Computed values

We ran PBE0 on InScN2 [P3m1] and found that its calculated band gap Eg is 3.05 eV.
When AuCu3-type Sn3La is calculated with WC, the near-Fermi-level density of states (DOS, window half-width ≈ 0.4 eV) is 0.559 states/eV per atom.
We ran SevenNet-l3i5 (machine-learned potential) on NiAs-type MgTe [P63/mmc] and found that its ΔHf is -0.82 eV/atom. Experiment gives MgTe (wurtzite (B4), P63mc) a formation enthalpy of -208 kJ/mol (298 K).
When Hf substituting for Ta in AlB2-type TaB2 [P6/mmm] (under +0.75% of biaxial strain in the (0001) plane, 1 in 8) is calculated with LAK, the substitution energy is -1.25 eV.